Computed values

## MoSeTe (P3̄m1), free-standing 2D crystal, number of layers: 4
PBEsol results
electron affinity: 4.49 eV

## AlIn₂N₃ (Cm), Si_{N} defect (site 2 of 6), Si doping level: 16.7%
r²SCAN results
calculated gap between filled and empty levels: 0.000 eV